Computed values

Calculations on threefold F in HfO2, 2 nm on 1.07 nm of SiO2 with a dipole of +0.4 V with HSE06 yield a binding energy of 0.000 eV.